Simulation summary

silicon monotelluride (Pnma) / r2SCAN+D4 / magnetic moment 0.00 μB per atom
MgCdSi₂As₄ (I-4) / r2SCAN+rVV10 / magnetic moment 0.00 μB per atom
PSe₂ (P2₁) / r2SCAN+rVV10 / magnetic moment 0.00 μB per atom
LaNbSi (P4/nmm) / vdW-DF-cx / magnetic moment 0.00 μB per atom
Ho₄Zr₃O₁₂ (P-1) / DFT-r2SCAN (remark: 4f moments left out) / magnetic moment 0.00 μB per atom
Hg₂ZnTe₃ (Cc) / r2SCAN+rVV10 / magnetic moment 0.00 μB per atom
Ca₃GeN (Pm-3m) / DFT-PBEsol / magnetic moment 0.00 μB per atom
BiAs2Te3 (P-3m1) / r2SCAN+rVV10 / magnetic moment 0.00 μB per atom
Y₅Bi₄Te (I4/m) / r2SCAN+rVV10 / magnetic moment 0.00 μB per atom
rubidium calcium fluorocarbonate (P-62m) / DFT-r2SCAN / magnetic moment 0.00 μB per atom
tristrontium aluminate (I4/mmm) / DFT-r2SCAN / magnetic moment 0.00 μB per atom
CuMg₂GaSe₄ (I-42m) / DFT-r2SCAN / magnetic moment 0.00 μB per atom
ScInTe₂ (R-3m) / r2SCAN+rVV10 / magnetic moment 0.00 μB per atom
CuRh(SO₄)₂ (C2/m) / DFT-HSE06 / magnetic moment 0.00 μB per atom
InSbTe2 (R3m) / r2SCAN+rVV10 / magnetic moment 0.00 μB per atom
Fe3Si2O8 (P21/c) / DFT-r2SCAN / magnetic moment 0.00 μB per atom